Computed values

Crystal, Space group, System, Theory, Surface energy [J/m²]
RbBaSb, Pnma, (101) surface, r²SCAN, 0.35